B3LYP-D4/C-PCM with 12 explicit outer waters predicts that the [Co(OH)$_{2}$(H$_{2}$O)$_{4}$]⁺ cation in water (octahedral, S = 0) has a mean Co–OH bond distance of 1.886 Å, a mean Co–O(H2O) bond length of 1.952 Å, an average number of H-bonds donated to outer-shell waters of 9 and a mean count of accepted hydrogen bonds from outer-sphere water of 5.
B3LYP-D4/C-PCM with 12 explicit outer waters predicts that the water-solvated [Co(OH)$_{2}$(H$_{2}$O)$_{4}$] complex (spin-3/2 octahedral complex) has a mean Co–OH bond distance of 2.029 Å, a mean Co–O(H2O) bond length of 2.272 Å, an average number of H-bonds donated to outer-shell waters of 9.5 and a mean count of accepted hydrogen bonds from outer-sphere water of 7.